First-principles data

According to GGA-PBE, Ge4S2SeTe (space group No. 25) has a hole mass (harmonic mean over directions) of 0.116 m_e. According to r2SCAN meta-GGA, Cu2InScO4 (space group No. 10) (lattice fixed to that of Cu2InAlO4) (remark: doubtful) has a hole mass (harmonic mean over directions) of 4.077 m_e. At the GGA-PBEsol level, ordered Mg0.25Zn0.75O (space group No. 38) (-3.6% (010) biaxial strain) shows a hole mass (harmonic mean over directions) of 0.623 m_e, an energy relative to the unstrained cell of 21.99 meV/atom and a mean in-plane stress, positive in tension of -7.960 GPa. According to GGA-PBE, cubic perovskite CsCdF3 (space group Pm-3m) (remark: doubtful) has a hole mass (harmonic mean over directions) of 1.031 m_e. According to PBE+D3(BJ), Sb4Se3SI4 (space group No. 6) (uniaxially strained by -1% along [100]) (remark: doubtful) has a hole mass (harmonic mean over directions) of 1.092 m_e. At the GGA-PBE level, CdZn2S3 (space group No. 156) (uniaxially strained by -2.4% along [1-100]) shows a hole mass (harmonic mean over directions) of 0.487 m_e, an energy relative to the unstrained cell of 2.978 meV/atom and a uniaxial stress, positive in tension of -1.686 GPa. At the r2SCAN meta-GGA level, ordered W0.5Mo0.5O3 (space group No. 35) (uniaxially strained by +1.5% along [001]) (remark: doubtful) shows a hole mass (harmonic mean over directions) of 1.597 m_e. According to GGA-PBEsol, bismuth antimonate (space group No. 65) (lattice fixed to that of BiVO4) has a hole mass (harmonic mean over directions) of 0.641 m_e. According to GLLB-SC, InGa3Se4 (space group Cm) (-1.6% biaxial strain in the (100) plane) has a hole mass (harmonic mean over directions) of 0.336 m_e. At the PBE+D3(BJ) level, SrBiCuO3 (space group No. 63) shows a hole mass (harmonic mean over directions) of 1.114 m_e. According to PBE+D3(BJ), BaNa2S2 (space group No. 164) (lattice fixed to that of BaAg2S2) (remark: doubtful: the cell isn't fully relaxed) has a hole mass (harmonic mean over directions) of 0.819 m_e. At the RPBE level, ordered Si0.5Ge2.5N4 (space group No. 6) (+0.8% (001) biaxial strain) (remark: doubtful) shows a hole mass (harmonic mean over directions) of 1.671 m_e. At the GGA-PBEsol level, Rb6BiAs (space group P4/mmm) (at 4.5 GPa) (remark: doubtful) shows a hole mass (harmonic mean over directions) of 0.798 m_e. According to SCAN, BaSrZr2O6 (space group No. 121) (remark: doubtful) has a hole mass (harmonic mean over directions) of 2.324 m_e. According to PBE+D3(BJ), Cu3TeS3Cl (space group No. 160) has a hole mass (harmonic mean over directions) of 0.935 m_e. At the AM05 level, ScInAlN3 (space group P3m1) (+1.8% shear strain between [1-100] and [0001]) shows a hole mass (harmonic mean over directions) of 0.594 m_e. According to RPBE, CaPdBr6 (space group No. 148) (remark: doubtful) has a hole mass (harmonic mean over directions) of 3.384 m_e. According to LAK, ordered Ga0.6Al0.4N (space group No. 119) has a hole mass (harmonic mean over directions) of 0.611 m_e. According to GGA-PBE, Ge2HfSiN4O2 (space group No. 1) has a hole mass (harmonic mean over directions) of 3.836 m_e. According to DFT-LDA, Cs3MnBr5 (space group No. 140) (remark: doubtful) has a hole mass (harmonic mean over directions) of 1.520 m_e. According to MS2, Cd2Be2S3Se (space group No. 25) (remark: doubtful) has a hole mass (harmonic mean over directions) of 0.519 m_e. At the GGA-PBE level, Ga5AlN6 (space group No. 8) (+4.5% (100) biaxial strain) shows a hole mass (harmonic mean over directions) of 0.376 m_e, an energy relative to the unstrained cell of 49.72 meV/atom and a mean in-plane stress, positive in tension of 14.50 GPa. According to RPBE, Sc2In3Ga3O12 (space group No. 146) (lattice fixed to that of Sc2Al3In3O12) (remark: doubtful) has a hole mass (harmonic mean over directions) of 2.422 m_e. According to r2SCAN meta-GGA, Sc5In2N7 (space group No. 166) ((0001) plane strained biaxially by +2.25%, remaining dimensions unchanged) has a hole mass (harmonic mean over directions) of 0.604 m_e.